{"compound": "initially bare Ru(10-10), after adsorbing 13.1 Br per nm²", "system": "removal of one surface atom as RuBr3(g), 0.92 nm² cell", "method": "rev-vdW-DF2//r2SCAN+rVV10", "remark": "not checked against measurements; a rebuilt layer, which a real surface needn't reach; an upper bound; its electronic state is in doubt; r2SCAN+rVV10's magnetism here may be an artefact", "minimum removal energy over the sites sampled, any ligands coming from the surface [eV]": 3.04}
{"compound": "NH2/NH3-terminated AlN(0001) (3:1, one ligand on every top Al) after NH2-to-Br exchange at 9.0 sites/nm²", "system": "removal of one surface atom as AlBr3(g), 1.00 nm² cell", "method": "RPBE//r2SCAN+rVV10", "remark": "not checked against measurements; a rebuilt layer, which a real surface needn't reach; an upper bound; the polar slab has an unscreened field", "minimum removal energy over the sites sampled, any ligands coming from the surface [eV]": -0.03}
{"compound": "HF-dosed fluorinated α-Al2O3(0001), 15.3 bridging F/nm² before dosing and 5.8 HF/nm² adsorbed", "system": "removal of one surface atom as H2O(g), 1.37 nm² cell", "method": "HSE06//r2SCAN+rVV10", "remark": "not checked against measurements; a rebuilt layer, which a real surface needn't reach; an upper bound", "minimum removal energy over the sites sampled, any ligands coming from the surface [eV]": 1.54}
{"compound": "initially bare ZrN(100), after adsorbing 19.1 S per nm²", "system": "removal of one surface atom as Zr(g), 0.84 nm² cell", "method": "RPBE//r2SCAN+rVV10", "remark": "not checked against measurements; a rebuilt layer, which a real surface needn't reach; an upper bound; the slab may be too thin", "minimum removal energy over the sites sampled, any ligands coming from the surface [eV]": 10.33}
{"compound": "C54-type TiSi2(001), clean and reconstructed, after S adsorption at 0.6 nm⁻²", "system": "removal of one surface atom as Ti(g), 1.57 nm² cell", "method": "RPBE//r2SCAN+rVV10", "remark": "not checked against measurements; a rebuilt layer, which a real surface needn't reach; an upper bound", "minimum removal energy over the sites sampled, any ligands coming from the surface [eV]": 7.20}
{"compound": "initially bare Nb(110), after adsorbing 1.1 F per nm²", "system": "removal of one surface atom as Nb(g), 0.92 nm² cell", "method": "rev-vdW-DF2//r2SCAN+rVV10", "remark": "not checked against measurements; an upper bound", "minimum removal energy over the sites sampled, any ligands coming from the surface [eV]": 8.39}
{"compound": "Si(111):F (one F atop each top-layer Si atom) at an added F coverage of 6.9 per nm²", "system": "removal of one surface atom as SiF2(g), 1.15 nm² cell", "method": "HSE06//r2SCAN+rVV10", "remark": "not checked against measurements; a rebuilt layer, which a real surface needn't reach; an upper bound", "minimum removal energy over the sites sampled, any ligands coming from the surface [eV]": 1.67}
{"compound": "TiO2(001) (anatase, initially bare) after HBr adsorption to a surface coverage of 5.5 per square nanometer", "system": "removal of one surface atom as TiBr4(g), 1.28 nm² cell", "method": "HSE06//r2SCAN+rVV10", "remark": "not checked against measurements; a rebuilt layer, which a real surface needn't reach; an upper bound; the starting surface has a lower form", "minimum removal energy over the sites sampled, any ligands coming from the surface [eV]": 1.94}